Simulation summary

crystal & symmetry & theory & remark & ΔE$_{f}$ [eV per atom] \\
\hline
LaScPt$_{2}$Ge$_{2}$ & P$\bar{3}$m1 & rev-vdW-DF2 & - & -1.1 \\
CsKScInCl$_{6}$ & R3 & DFT-LDA & doubtful: it includes the strain energy of another functional's geometry & -2.0 \\
BaMgYWO$_{6}$ & Cm & r2SCAN meta-GGA & - & -2.9 \\
PtNi$_{2}$Ga$_{3}$ & P4/mmm & r2SCAN+rVV10 & - & -0.4 \\
Pd$_{2}$AgZn & P4/mmm & r2SCAN+D3(BJ)-ATM & - & -0.4 \\
TiTa$_{2}$NbC$_{2}$ & Pm & r2SCAN meta-GGA & - & -0.7 \\
Mg$_{3}$ZnO$_{4}$ & R$\bar{3}$m & DFT-LDA & - & -2.5 \\
Ir$_{3}$Ge & I4/mcm & DFT (PBEsol) & - & -0.1 \\
Ga$_{3}$In$_{2}$As$_{4}$Sb & Imm2 & PET-MAD-S 1.6 (machine-learned potential) & - & -0.4 \\
Ga$_{2}$Al$_{2}$AsBi$_{3}$ & P3m1 & r2SCAN meta-GGA & - & -0.1 \\
Sn$_{4}$P$_{5}$N$_{3}$ & R3 & optB88-vdW & doubtful: it includes the strain energy of another functional's geometry & 0.1 \\
Sc4Si3 & I-43d & DFT (PBEsol) & - & -0.8 \\